Calculated properties

ωB97X-D3(BJ) gives gaseous LaH(OiPr)2⁺ (doublet, rearranged, cation of: hydridodiisopropoxolanthanum) a shortest La-H distance of 3.145 Å and a shortest La-O distance of 2.077 Å.